## CdPb₄SeTe₄ in Imm2, No. 44
SevenNet-l3i5 (machine-learned potential) results
minimum optical phonon frequency ω_min at the Γ point (imaginary modes negative): 18.73 cm⁻¹

## Cd2Fe3Ge in R-3m
PET-OMat-S (machine-learned potential) results
minimum optical phonon frequency ω_min at the Γ point (imaginary modes negative): 100.2 cm⁻¹

## Sc₅Pt₄Li in P4/mmm, No. 123
MACE-MPA-0 (machine-learned potential) results
minimum optical phonon frequency ω_min at the Γ point (imaginary modes negative): 38.48 cm⁻¹

## Cs₂U₂O₇ in C2/m, No. 12, +0.75% (001) biaxial strain
DFT-r2SCAN results
minimum optical phonon frequency ω_min at the Γ point (imaginary modes negative): 42.69 cm⁻¹
average high-frequency dielectric constant: 3.703
directionally averaged long-wavelength refractive index: 1.924

## Ag₇Cu in C2/m, No. 12
DFT-PBEsol results
minimum optical phonon frequency ω_min at the Γ point (imaginary modes negative): 57.92 cm⁻¹

## InAl₅AsSb₅ in P3m1, No. 156
MACE-MPA-0 (machine-learned potential) results
minimum optical phonon frequency ω_min at the Γ point (imaginary modes negative): 27.62 cm⁻¹

## Ni2Ge3 in C2/c
PET-OMat-S (machine-learned potential) results
minimum optical phonon frequency ω_min at the Γ point (imaginary modes negative): 67.95 cm⁻¹

## Ti₇AlN₂ in Fm-3m, No. 225
MACE-MPA-0 (machine-learned potential) results
minimum optical phonon frequency ω_min at the Γ point (imaginary modes negative): 99.83 cm⁻¹

## Gd₆Cu₂ZnAg₃ in I4mm, No. 107
DFT-r2SCAN results
minimum optical phonon frequency ω_min at the Γ point (imaginary modes negative): 39.97 cm⁻¹

## Zr₄Pd₅In in P4/mmm, No. 123
DFT-PBEsol results
minimum optical phonon frequency ω_min at the Γ point (imaginary modes negative): 38.06 cm⁻¹

## Ta₅Pt in C2/m, No. 12
EAM (force field) results
minimum optical phonon frequency ω_min at the Γ point (imaginary modes negative): 68.81 cm⁻¹

## Ru₄NiSi₅ in C2/m, No. 12
DFT-PBEsol results
minimum optical phonon frequency ω_min at the Γ point (imaginary modes negative): 84.65 cm⁻¹

## Gd₃Fe₃AlGa₂ in Amm2, No. 38
PET-OMat-S (machine-learned potential) results
minimum optical phonon frequency ω_min at the Γ point (imaginary modes negative): 78.80 cm⁻¹

## Y6FeAs2 in P-62m
DFT-r2SCAN results
remark: doubtful
minimum optical phonon frequency ω_min at the Γ point (imaginary modes negative): -215.9 cm⁻¹

## Mg3PN3 in P63/mmc
DFT-r2SCAN results
minimum optical phonon frequency ω_min at the Γ point (imaginary modes negative): -478.7 cm⁻¹

## CaCoNi₃O₈ in R-3m, No. 166
DFT-r2SCAN results
minimum optical phonon frequency ω_min at the Γ point (imaginary modes negative): -460.9 cm⁻¹

## Ru₆Cd₅P in Immm, No. 71
DFT-PBEsol results
minimum optical phonon frequency ω_min at the Γ point (imaginary modes negative): 44.01 cm⁻¹

## Fe₇Co in R-3m, No. 166
EAM (force field) results
minimum optical phonon frequency ω_min at the Γ point (imaginary modes negative): 139.8 cm⁻¹

## Ta3Cu2 in I4/mmm
EAM (force field) results
minimum optical phonon frequency ω_min at the Γ point (imaginary modes negative): 86.56 cm⁻¹

## SrGaSiH in P3m1, No. 156, +1.2% (10-10) biaxial strain
DFT-r2SCAN results
minimum optical phonon frequency ω_min at the Γ point (imaginary modes negative): 122.3 cm⁻¹

## Co₆PtNi₅ in Immm, No. 71
EAM (force field) results
minimum optical phonon frequency ω_min at the Γ point (imaginary modes negative): 94.53 cm⁻¹

## LaCuGe in P-6m2, No. 187, +0.75% (0001) biaxial strain
DFT-r2SCAN results
minimum optical phonon frequency ω_min at the Γ point (imaginary modes negative): 105.2 cm⁻¹

## HfWZr2Si4 in Pmm2
DFT-r2SCAN results
minimum optical phonon frequency ω_min at the Γ point (imaginary modes negative): 26.61 cm⁻¹

## CoNi₂Ge in P4/mmm, No. 123
PET-OMat-S (machine-learned potential) results
minimum optical phonon frequency ω_min at the Γ point (imaginary modes negative): 165.1 cm⁻¹